Calculated properties

Sc2Cu2Al (space group P4/mbm, tetragonal) by DFT (r2SCAN) -> unscreened Drude plasma frequency ħω_p 4.21 eV, smallest eigenvalue of the unscreened plasma frequency tensor 3.33 eV, position of the lowest plasmon resonance 13.81 eV, plasmonic figure of merit −ε′/ε″ at 633 nm 0.15, solar absorptivity of the opaque material 38 %, light transmittance τv of a 10 nm layer 26 %
Y4AuTe2Se (space group P2/m, monoclinic) by r2SCAN+rVV10 -> unscreened Drude plasma frequency ħω_p 2.68 eV, smallest eigenvalue of the unscreened plasma frequency tensor 2.23 eV, position of the lowest plasmon resonance 14.90 eV, solar absorptivity of the opaque material 58 %, light transmittance τv of a 10 nm layer 51 %, hyperbolic spectral bandwidth Δ(ħω) 0.00 eV
LaSc2MgPd4 (space group R-3m, rhombohedral) by DFT (r2SCAN) -> unscreened Drude plasma frequency ħω_p 3.35 eV, smallest eigenvalue of the unscreened plasma frequency tensor 2.74 eV, position of the lowest plasmon resonance 10.42 eV, plasmonic figure of merit −ε′/ε″ at 633 nm 0.95, solar absorptivity of the opaque material 36 %, light transmittance τv of a 10 nm layer 43 %
Pd5Ge (space group Cmmm) by DFT (r2SCAN) -> unscreened Drude plasma frequency ħω_p 4.45 eV, smallest eigenvalue of the unscreened plasma frequency tensor 2.82 eV, plasmonic figure of merit −ε′/ε″ at 633 nm 0.47, solar absorptivity of the opaque material 33 %, light transmittance τv of a 10 nm layer 24 %, hyperbolic spectral bandwidth Δ(ħω) 0.00 eV
Ca3Mg2Zn2 (space group C2/m, monoclinic) by DFT (r2SCAN) -> unscreened Drude plasma frequency ħω_p 4.66 eV, smallest eigenvalue of the unscreened plasma frequency tensor 4.30 eV, position of the lowest plasmon resonance 10.60 eV, plasmonic figure of merit −ε′/ε″ at 633 nm 2.0, solar absorptivity of the opaque material 22 %, light transmittance τv of a 10 nm layer 46 %
Ag8As (space group I4/mmm, tetragonal) by DFT (r2SCAN) -> unscreened Drude plasma frequency ħω_p 5.07 eV, smallest eigenvalue of the unscreened plasma frequency tensor 4.94 eV, plasmonic figure of merit −ε′/ε″ at 633 nm 1.0, solar absorptivity of the opaque material 27 %, light transmittance τv of a 10 nm layer 31 %, hyperbolic spectral bandwidth Δ(ħω) 0.00 eV
CuRuO3 (space group Im-3, cubic) by r2SCAN+U -> unscreened Drude plasma frequency ħω_p 2.71 eV, position of the lowest plasmon resonance 1.11 eV, optical transparency window width ΔE above the plasmon 0.00 eV, solar absorptivity of the opaque material 66 %, light transmittance τv of a 10 nm layer 54 %, ⟨ε2^inter⟩ (800–2500 nm) 6.7
Ca2Ni4Ge3P (space group P4mm) by DFT (r2SCAN) -> unscreened Drude plasma frequency ħω_p 4.80 eV, position of the lowest plasmon resonance 17.03 eV, solar absorptivity of the opaque material 43 %, light transmittance τv of a 10 nm layer 43 %, hyperbolic spectral bandwidth Δ(ħω) 0.00 eV, ⟨ε2^inter⟩ (800–2500 nm) 20
Y2Rh3ZnGa4 (space group P-4m2, tetragonal) by DFT (r2SCAN) -> unscreened Drude plasma frequency ħω_p 4.59 eV, smallest eigenvalue of the unscreened plasma frequency tensor 2.89 eV, position of the lowest plasmon resonance 14.54 eV, plasmonic figure of merit −ε′/ε″ at 633 nm 0.63, solar absorptivity of the opaque material 34 %, light transmittance τv of a 10 nm layer 35 %
Co4RhIr (space group Immm, orthorhombic) by DFT (r2SCAN) -> unscreened Drude plasma frequency ħω_p 5.16 eV, smallest eigenvalue of the unscreened plasma frequency tensor 4.59 eV, plasmonic figure of merit −ε′/ε″ at 633 nm 0.22, solar absorptivity of the opaque material 33 %, light transmittance τv of a 10 nm layer 12 %, hyperbolic spectral bandwidth Δ(ħω) 0.00 eV
Pd3Au3Ga2 (space group P-62m, hexagonal) by DFT (r2SCAN) -> unscreened Drude plasma frequency ħω_p 6.10 eV, smallest eigenvalue of the unscreened plasma frequency tensor 5.37 eV, plasmonic figure of merit −ε′/ε″ at 633 nm 0.53, solar absorptivity of the opaque material 35 %, light transmittance τv of a 10 nm layer 37 %, hyperbolic spectral bandwidth Δ(ħω) 0.00 eV
In2Ta3Te6 (space group R32, rhombohedral) by r2SCAN+rVV10 -> unscreened Drude plasma frequency ħω_p 1.89 eV, smallest eigenvalue of the unscreened plasma frequency tensor 1.23 eV, position of the lowest plasmon resonance 17.43 eV, solar absorptivity of the opaque material 60 %, light transmittance τv of a 10 nm layer 33 %, hyperbolic spectral bandwidth Δ(ħω) 0.00 eV
Ba2Ca6Rh (space group Fm-3m, cubic) by DFT (r2SCAN) -> unscreened Drude plasma frequency ħω_p 2.35 eV, position of the lowest plasmon resonance 4.47 eV, optical transparency window width ΔE above the plasmon 0.00 eV, plasmonic figure of merit −ε′/ε″ at 633 nm 0.35, solar absorptivity of the opaque material 40 %, light transmittance τv of a 10 nm layer 46 %
Mg6Pd (space group Cmcm, orthorhombic) by DFT (r2SCAN) -> unscreened Drude plasma frequency ħω_p 5.74 eV, smallest eigenvalue of the unscreened plasma frequency tensor 4.89 eV, position of the lowest plasmon resonance 10.98 eV, plasmonic figure of merit −ε′/ε″ at 633 nm 1.6, solar absorptivity of the opaque material 18 %, light transmittance τv of a 10 nm layer 25 %
RuRhSn4 (space group I4/mcm, tetragonal) by DFT (r2SCAN) -> unscreened Drude plasma frequency ħω_p 4.34 eV, smallest eigenvalue of the unscreened plasma frequency tensor 3.51 eV, position of the lowest plasmon resonance 15.61 eV, solar absorptivity of the opaque material 45 %, light transmittance τv of a 10 nm layer 34 %, hyperbolic spectral bandwidth Δ(ħω) 0.00 eV
NbW5 (space group Cmmm, orthorhombic) by DFT (r2SCAN) -> unscreened Drude plasma frequency ħω_p 6.98 eV, smallest eigenvalue of the unscreened plasma frequency tensor 6.76 eV, position of the lowest plasmon resonance 15.50 eV, plasmonic figure of merit −ε′/ε″ at 633 nm 0.10, solar absorptivity of the opaque material 37 %, light transmittance τv of a 10 nm layer 19 %
YAuGa (space group P63/mmc, hexagonal) by DFT (r2SCAN) -> unscreened Drude plasma frequency ħω_p 5.34 eV, smallest eigenvalue of the unscreened plasma frequency tensor 4.41 eV, position of the lowest plasmon resonance 12.74 eV, plasmonic figure of merit −ε′/ε″ at 633 nm 0.24, solar absorptivity of the opaque material 42 %, light transmittance τv of a 10 nm layer 36 %
YTa2Ru2 (space group I4/mmm, tetragonal) by DFT (r2SCAN) -> unscreened Drude plasma frequency ħω_p 3.58 eV, smallest eigenvalue of the unscreened plasma frequency tensor 3.47 eV, position of the lowest plasmon resonance 15.19 eV, solar absorptivity of the opaque material 47 %, light transmittance τv of a 10 nm layer 26 %, hyperbolic spectral bandwidth Δ(ħω) 0.00 eV
SrZnSi (space group P63/mmc) by DFT (r2SCAN) -> unscreened Drude plasma frequency ħω_p 2.39 eV, smallest eigenvalue of the unscreened plasma frequency tensor 1.55 eV, position of the lowest plasmon resonance 12.04 eV, solar absorptivity of the opaque material 58 %, light transmittance τv of a 10 nm layer 30 %, hyperbolic spectral bandwidth Δ(ħω) 0.00 eV
Ti3NbC (space group C2/m, monoclinic) by DFT (r2SCAN) -> unscreened Drude plasma frequency ħω_p 2.65 eV, smallest eigenvalue of the unscreened plasma frequency tensor 2.44 eV, position of the lowest plasmon resonance 20.09 eV, solar absorptivity of the opaque material 41 %, light transmittance τv of a 10 nm layer 23 %, hyperbolic spectral bandwidth Δ(ħω) 0.00 eV
Sc6Ni5Rh (space group Cmmm, orthorhombic) by DFT (r2SCAN) -> unscreened Drude plasma frequency ħω_p 5.82 eV, smallest eigenvalue of the unscreened plasma frequency tensor 5.75 eV, position of the lowest plasmon resonance 13.19 eV, plasmonic figure of merit −ε′/ε″ at 633 nm 0.23, solar absorptivity of the opaque material 40 %, light transmittance τv of a 10 nm layer 50 %
Sc6Pd5Bi (space group Immm, orthorhombic) by DFT (r2SCAN) -> unscreened Drude plasma frequency ħω_p 3.93 eV, smallest eigenvalue of the unscreened plasma frequency tensor 3.62 eV, position of the lowest plasmon resonance 12.35 eV, plasmonic figure of merit −ε′/ε″ at 633 nm 0.24, solar absorptivity of the opaque material 45 %, light transmittance τv of a 10 nm layer 51 %
Cu3Ag (space group Pmmm, orthorhombic) by DFT (r2SCAN) -> unscreened Drude plasma frequency ħω_p 8.60 eV, smallest eigenvalue of the unscreened plasma frequency tensor 8.42 eV, plasmonic figure of merit −ε′/ε″ at 633 nm 1.8, solar absorptivity of the opaque material 18 %, light transmittance τv of a 10 nm layer 43 %, hyperbolic spectral bandwidth Δ(ħω) 0.00 eV
Mg8Pt2Au (space group C2/m, monoclinic) by DFT (r2SCAN) -> unscreened Drude plasma frequency ħω_p 6.05 eV, smallest eigenvalue of the unscreened plasma frequency tensor 5.41 eV, position of the lowest plasmon resonance 10.86 eV, plasmonic figure of merit −ε′/ε″ at 633 nm 1.1, solar absorptivity of the opaque material 24 %, light transmittance τv of a 10 nm layer 28 %